DFT-PBE gives γ-Si3N4 (space group Fd-3m) a relative total energy (P63/m phase taken as zero) of 84.79 meV atom⁻¹.